First-principles data

According to scalar-relativistic MP2, an isolated system of one neutral germanium atom and one neutral strontium atom (b = 0 trajectory on the lowest electronic state found, as a function of relative translational energy) (remark: not checked against measurements) has an apsis of the collision at 1000 eV of 0.614 Å and an apsis of the collision at 3000 eV of 0.4299 Å.
According to scalar-relativistic Hartree-Fock, an isolated system of one neutral rhodium atom and one neutral mercury atom (b = 0 trajectory on the lowest electronic state found, as a function of relative translational energy) (remark: not checked against measurements) has an apsis of the collision at 1 eV of 2.376 Å, an apsis of the collision at 3 eV of 2.133 Å, an apsis of the collision at 10 eV of 1.848 Å, an apsis of the collision at 30 eV of 1.563 Å, an apsis of the collision at 100 eV of 1.251 Å and an apsis of the collision at 300 eV of 0.991 Å.
At the scalar-relativistic Hartree-Fock level, an isolated system of one neutral tin atom and one neutral barium atom (b = 0 trajectory on the lowest electronic state found, as a function of relative translational energy) (remark: not checked against measurements) shows an apsis of the collision at 1 eV of 2.575 Å, an apsis of the collision at 3 eV of 2.375 Å, an apsis of the collision at 10 eV of 1.990 Å, an apsis of the collision at 30 eV of 1.661 Å, an apsis of the collision at 100 eV of 1.306 Å and an apsis of the collision at 300 eV of 1.019 Å.
According to scalar-relativistic PBE0, an isolated pair of neutral Ag and Os atoms (lowest electronic state found, head-on collision, by centre-of-mass energy) (remark: not checked against measurements) has an apsis of the collision at 300 eV of 0.969 Å, an apsis of the collision at 1000 eV of 0.736 Å and an apsis of the collision at 3000 eV of 0.542 Å.
At the scalar-relativistic r2SCAN level, an isolated system of one neutral sulfur atom and one neutral selenium atom (b = 0 trajectory on the lowest electronic state found, as a function of relative translational energy) (remark: not checked against measurements) shows an apsis of the collision at 1000 eV of 0.514 Å and an apsis of the collision at 3000 eV of 0.3392 Å.
According to scalar-relativistic LDA, an isolated pair of neutral Ar and Cs atoms (lowest electronic state found, head-on collision, by centre-of-mass energy) (remark: not checked against measurements) has an apsis of the collision at 1000 eV of 0.599 Å and an apsis of the collision at 3000 eV of 0.407 Å.
At the scalar-relativistic MP2 level, an isolated system of one neutral cobalt atom and one neutral lutetium atom (b = 0 trajectory on the lowest electronic state found, as a function of relative translational energy) (remark: not checked against measurements; less sure, as one determinant describes the pair poorly; far from CCSD(T), as second order isn't enough) shows an apsis of the collision at 1 eV of 1.503 Å, an apsis of the collision at 3 eV of 1.466 Å, an apsis of the collision at 10 eV of 1.371 Å and an apsis of the collision at 30 eV of 1.231 Å.
At the scalar-relativistic r2SCAN level, an isolated system of one neutral manganese atom and one neutral osmium atom (b = 0 trajectory on the lowest electronic state found, as a function of relative translational energy) (remark: not checked against measurements; lacks spin-orbit coupling, which matters here) shows an apsis of the collision at 1 eV of 1.661 Å, an apsis of the collision at 3 eV of 1.570 Å, an apsis of the collision at 10 eV of 1.430 Å, an apsis of the collision at 30 eV of 1.263 Å and an apsis of the collision at 100 eV of 1.050 Å.
At the scalar-relativistic PBE0 level, an isolated system of one neutral vanadium atom and one neutral zinc atom (b = 0 trajectory on the lowest electronic state found, as a function of relative translational energy) (remark: not checked against measurements) shows an apsis of the collision at 1000 eV of 0.523 Å and an apsis of the collision at 3000 eV of 0.3645 Å.
At the scalar-relativistic MP2 level, an isolated pair of neutral Rb and Ta atoms (lowest electronic state found, head-on collision, by centre-of-mass energy) (remark: not checked against measurements; lacks spin-orbit coupling, which matters here; less sure, as one determinant describes the pair poorly) shows an apsis of the collision at 1 eV of 2.384 Å and an apsis of the collision at 3 eV of 2.095 Å.
At the scalar-relativistic ωB97M-V level, an isolated system of one neutral yttrium atom and one neutral cadmium atom (b = 0 trajectory on the lowest electronic state found, as a function of relative translational energy) (remark: not checked against measurements) shows an apsis of the collision at 1 eV of 2.498 Å, an apsis of the collision at 3 eV of 2.191 Å, an apsis of the collision at 10 eV of 1.822 Å, an apsis of the collision at 30 eV of 1.502 Å, an apsis of the collision at 100 eV of 1.181 Å and an apsis of the collision at 300 eV of 0.928 Å.
At the scalar-relativistic LDA level, an isolated system of one neutral manganese atom and one neutral ruthenium atom (b = 0 trajectory on the lowest electronic state found, as a function of relative translational energy) (remark: not checked against measurements) shows an apsis of the collision at 1000 eV of 0.596 Å and an apsis of the collision at 3000 eV of 0.4166 Å.